Simulation summary

crystal	system	functional	remark	result
2H-phase MoS₂ (P63/mmc) with 1% Cl-for-S substitution (dopant concentration 3.7×10²⁰ cm⁻³)	bulk van der Waals crystal, ordered neutral dopants, lattice fixed at undoped-host r2SCAN+rVV10 values, m (Cs) site, without spin-orbit coupling	TASK on r2SCAN+rVV10 geometries	not checked against measurements; another form is close in energy, and other methods may prefer it	magnetic moment per dopant 1 μB; magnetic moment on Cl 0.07 μB; magnetic moment on Cl's neighbors 0.95 μB
2H-phase WSe₂ (P63/mmc) with 4.17% Fe-for-W substitution (dopant concentration 6.7×10²⁰ cm⁻³)	bulk layered crystal, neutral periodic doping, lattice not relaxed after doping (undoped r2SCAN+rVV10), site symmetry -6m2, without SOC	TASK on r2SCAN+rVV10 geometries	not checked against measurements; another form is close in energy, and other methods may prefer it	magnetic moment per dopant 2 μB; magnetic moment on Fe 3.47 μB; magnetic moment on Fe's neighbors 0.44 μB
AlN (P63mc) with Te on 1.39% of the N sites (6.7×10²⁰ cm⁻³)	periodic array of neutral dopants, at the undoped r2SCAN lattice, site symmetry m, no spin-orbit coupling	TASK on r2SCAN geometries	not checked against measurements	magnetic moment per dopant 1 μB; magnetic moment on Te 0.00 μB; magnetic moment on Te's neighbors 0.16 μB
Mg-substituted Si₃Ge (P-4m2, 6.25% of Ge atoms replaced, dopant density 7.5×10²⁰ cm⁻³)	ordered alloy phase, periodic dopants in the neutral charge state, undoped r2SCAN lattice vectors, spin-orbit effects omitted	HSE06 on r2SCAN geometries	not checked against measurements; unreliable, as the coarse k-mesh may polarize the carriers falsely; its carriers are neither clearly free nor bound	magnetic moment per dopant 1.03 μB; magnetic moment on Mg 0.03 μB; magnetic moment on Mg's neighbors 0.22 μB